{"compound": "rock-salt LaAs", "space_group": "Fm-3m", "method": "PET-OMat-S (machine-learned potential)", "Voigt–Reuss–Hill shear modulus [GPa]": 36.07, "E_Hill [GPa]": 90.76, "elastic constant C11 [GPa]": 144.2, "elastic constant C12 [GPa]": 21.71, "elastic constant C44 [GPa]": 24.94}
{"compound": "InGa2AlSe4", "space_group": "P3m1", "system": "-2% biaxial strain in the (0001) plane", "method": "PBE+D3(BJ)", "atomic volume [Å^3/atom]": 24.9}
{"compound": "C2 Ge1 Mn6 Zn1", "space_group": "P4/mmm", "system": "[100], [001] shear strain component = +2.25%", "method": "PW91", "DOS within ~0.2 eV of E_F [states/eV per atom]": 0.755, "spin polarization near E_F [%]": -44.58, "largest on-site spin moment [Bohr magnetons]": 2.331}
{"compound": "Li2 Nb1 O6 Ta1", "space_group": "R3", "system": "under 7.5 GPa", "method": "HSE06@PBE", "calculated band gap [eV]": 5.90}